Computed values

orthorhombic NbNiB (niobium nickel boride) (Cmcm, No. 63) was studied in DFT (r2SCAN), where its colour CIELAB (L*) equals 79, its colour CIELAB (a*) equals 0.00, its colour CIELAB (b*) equals 2 and its colour CIELAB (C*) equals 2.

monoclinic intermetallic CaAu8Ga2 (C2/m, No. 12) was studied in DFT (r2SCAN), where its volume equals 18.4 Å³/atom.

Within DFT (r2SCAN), K3CaIrO6 (R-3c) is found to have a mean spins with what they induce (Ir) of 1.97 μB.

Within DFT (r2SCAN), rhombohedral K2 O12 Pt1 Te3 (R-3m, No. 166) is found to have an electrons per atom (filled shells, K 3p) of 6.0, a band centre from the valence band top (filled shells, K 3p) of -12.25 eV, an electrons per atom (filled shells, Pt 5d) of 7.5, a band centre from the valence band top (filled shells, Pt 5d) of -3.66 eV, an electrons per atom (filled shells, Te 5s) of 0.7 and a band centre from the valence band top (filled shells, Te 5s) of -10.73 eV.

Within hybrid DFT (HSE06), rhombohedral BaIrF6 (barium hexafluoroiridate(IV)) (R-3, No. 148) is found to have a computed band gap of 2.15 eV.

orthorhombic intermetallic NbV2Sn (Ama2, No. 40) was studied in DFT (r2SCAN), where its sizes of spin moments (with spin-orbit coupling, Nb) equals 0.19 μB and its net spin moment (with spin-orbit coupling) equals 1.03 μB per formula unit.

La3SbN (P4/mbm) was studied in r²SCAN+rVV10, where its electrons per atom (filled shells, La 5d) equals 2.0, its band centre from the Fermi level (filled shells, La 5d) equals -2.17 eV, its electrons per atom (filled shells, La 4f) equals 0.2, its band centre from the Fermi level (filled shells, La 4f) equals -2.03 eV, its electrons per atom (filled shells, Sb 5s) equals 1.5 and its band centre from the Fermi level (filled shells, Sb 5s) equals -9.66 eV.

Within r²SCAN shifted to the HSE06 gap, RuP4 (C2/c) is found to have a computed onset above band gap of 0.26 eV, an onset of direct absorption at 10 per μm of 2.01 eV, a direct absorption at 589 nm of 14 per μm and an efficiency of an ideal solar cell 0.5 μm thick by direct absorption of 23.1 %.

Within r²SCAN+rVV10, monoclinic NiVSe2 (nickel vanadium selenide) (P21/c, No. 14) is found to have a computed least direct gap of 0.09 eV.

Within r²SCAN+U, Suzuki phase Na6MnCl8 is found to have a bulk modulus of 24 GPa.

orthorhombic CaAuScTe3 (calcium gold scandium telluride) (Cmcm, No. 63) was studied in hybrid DFT (HSE06), where its computed band gap equals 0.88 eV.

cubic Ca8N (calcium nitride) (Fm-3m, No. 225) was studied in DFT (r2SCAN), where its states at the Fermi level equals 0.73 per eV per atom.